DFT results

crystal; symmetry; system; measured; method; remark; electron affinity (EA) [eV]
K4BePAs; R3m; (11-20) surface, 8.5 Å film; -; PBE; -; 2.5
rock salt LiH; -; (1 1 0) surface plane, 18.3 Å film; -; PBE; -; 1.2
GaAl2As2P; P3m1; (11-20) surface, 4.0 Å film; -; PBEsol; -; 3.8
Mg2ZnO3; C2/m; (001) surface, 17.0 Å film; -; PBEsol; -; 3.6
ordered InSe0.5S0.5; Pm, monoclinic; nanosheet, 2 layers; -; PBE+D3(BJ); -; 4.6
β-Y2Si2O7; C2/m; (110) surface, 10.7 Å film; -; HSE03; -; 1.7
ordered Na2Zn0.5Cd0.5S2; I222, orthorhombic; (0 0 1) surface plane, 21.8 Å film; -; r2SCAN; -; 2.3
ordered In0.5Ga0.5S; R3m, rhombohedral; nanosheet, 2 layers; -; PBEsol+D3; doubtful; 5.0
Ca3SSe2; P-6m2, hexagonal; (11-20) surface plane, 6.1 Å film; -; PBE; -; 2.6
Ba2S3; I4_1md, tetragonal; (1 1 0) surface plane, 6.5 Å film; -; PBEsol; -; 2.4
ordered Zr0.5Ti0.5PCl; -; nanosheet; -; HSEsol; doubtful; 4.6
LaYO2I2; Imma, orthorhombic; nanosheet, 1 layer; -; PBE+D3(BJ); -; 2.8
zinc blende SnC; -; (1 1 0) surface plane, 3.6 Å film, hydrogen-capped; -; PBEsol; -; 2.1
AgP2BiSe6; -; nanosheet; -; r2SCAN; doubtful; 4.2
ordered GaSe0.5S0.5; Cm, monoclinic; nanosheet, 4 layers; -; PBE+D3; doubtful; 3.8
ordered Ga0.6Al0.4P; R3m, rhombohedral; (11-20) surface plane, 7.8 Å film; -; PBE; -; 4.2
YScInN3; -; film, in (010) orientation,, about 7 Å thick (on the ordered crystal's own axes), with Lu for the outermost Y; -; HSE06; -; 2.4
BiSbTe3; -; nanosheet; -; HSE06; -; 4.2
layered hexagonal AlN; P6_3/mmc, hexagonal; (10-10) surface plane, 14.3 Å film; AlN (P63mc): electron affinity = 1.9 eV; r2SCAN+rVV10; -; 2.7
In2Si2O7; C2/m; (110) surface, 5.2 Å film; -; PBE+D3(BJ); -; 5.3
ordered Ga0.5Al0.5Bi; P3m1, trigonal; (11-20) surface plane, 4.5 Å film; -; PBEsol; -; 3.6
monoclinic InGaO3; -; (0 0 1) surface plane, 11.9 Å film; -; r2SCAN; -; 5.9
CdHgTe2; P3m1; (11-20) surface, 4.6 Å film; -; LAK; -; 3.4
PbSnSeTe; R3m, rhombohedral; (11-20) surface plane, 4.4 Å film; -; HSE06@PBE; -; 3.4